Cs2NaCaBr5 (space group Cmc21)
functional: r2SCAN+rVV10
formation energy: -2.06 eV/atom

Ti8NiAu3 (space group P4/mmm)
functional: DFT (r2SCAN)
formation energy: -0.35 eV/atom

Li2GaVO4 (space group P-1)
functional: r2SCAN+U
formation energy: -2.35 eV/atom

CaMgIn4S8 (space group R3m)
functional: DFT (r2SCAN)
formation energy: -1.09 eV/atom

Pt3Cu2Zn4 (space group C2/m)
functional: DFT (r2SCAN)
formation energy: -0.40 eV/atom

VCr2Si (space group Ama2)
functional: DFT (r2SCAN)
formation energy: -0.32 eV/atom

Y5Ni2As (space group I4/mcm)
functional: DFT (r2SCAN)
formation energy: -0.59 eV/atom

CeGeOSe2 (space group P21/m)
functional: DFT (r2SCAN)
formation energy: -1.80 eV/atom

YPd4In2Al (space group R-3m)
functional: DFT (r2SCAN)
formation energy: -0.76 eV/atom

MgCoMnO4 (space group P2/m)
functional: r2SCAN+U
formation energy: -2.06 eV/atom

Pd6In2H (space group Fm-3m)
functional: DFT (r2SCAN)
formation energy: -0.48 eV/atom

BaCa2Si2 (space group P21/m)
functional: DFT (r2SCAN)
formation energy: -0.47 eV/atom